Crystal  Case  Theory  Remark  Zn 2p XPS binding energy shift vs. the mean over Zn atoms in the defect-free film [eV]
amorphous InGaZnO4 (cooled at 270 K/ps)  Zn atom (neighbours O at 1.98, 2.03, 2.07, 2.16 and 2.45 Å; nearest metal Ga at 2.91 Å; 2.51 Å from the defect) at interstitial H (charge +1; as a hydroxyl; nearest metals In at 2.5 Å, Zn at 2.5 Å, Zn at 2.7 Å, Zn at 2.7 Å and In at 2.7 Å)  HSE06 ΔSCF on r²SCAN geometries  not checked against measurements; a learned potential made the glass; without the cell's charged background, about 0.2 eV higher per unit of positive charge  0.83